{"formula": "Se₂S", "sg": "C2", "xc": "PBE+D3(BJ)", "average distance from Se to its 2 nearest neighbors [Å]": 2.351, "average distance from S to its 2 nearest neighbors [Å]": 2.269}
{"formula": "Tl₂Ga₂Te₃Se", "sg": "Fmm2", "xc": "GGA-PBEsol", "average distance from Se to its 2 nearest neighbors [Å]": 2.445}